DFT results

We ran HSE06 hybrid DFT on the orthorhombic InAuLa (001) surface [Pnma] (12.3-Å-thick slab) and found that its electronic DOS in a window of about ±0.2 eV centered on the Fermi energy is 0.411 states/eV per atom.
When Ag2CdSiSTe3 [P1] is calculated with TASK, the calculated electronic band gap is 1.14 eV.
We ran r2SCAN meta-GGA on a neutral C vacancy (next to 1 Mo, 3 Ti and 2 W) in WTi3Mo2C6 [C2/m] (36-atom cell, from the pure elements) and found that its E$_{form}$ is 0.19 eV.
When a neutral vacant C site (site 1 of 3) in rhombohedral Ti$_{3}$Nb$_{2}$C$_{5}$ [R-3m] (40-site supercell) is calculated with r²SCAN+SOC, the electronic DOS in a window of about ±0.4 eV centered on the Fermi energy is 0.287 states/eV per atom.